First-principles data

We ran HSE06 on the complex formed by substitutional Ge on the Si site and substitutional C on the O site (GeSi–CO) in α-quartz SiO2 (#154) (charge -1, spin 1/2, about C1 symmetry, nucleus: O with 2 Si at 1.59 to 1.63 Å, 2.76 Å from the atom with the most spin) and found that its isotropic ¹⁷O hyperfine constant A_iso is -6.61 MHz, its uniaxial hyperfine constant b of the oxygen-17 nucleus (A∥ = a + 2b) is -1.33 MHz, its eQV_zz/h at the ¹⁷O nucleus is -5.15 MHz, its electric field gradient asymmetry parameter is 0.32, its net unpaired spin inside the atomic Voronoi polyhedron is 0.008 electrons and its net s-electron spin within the atom's projector augmented-wave sphere is 0.001 electrons.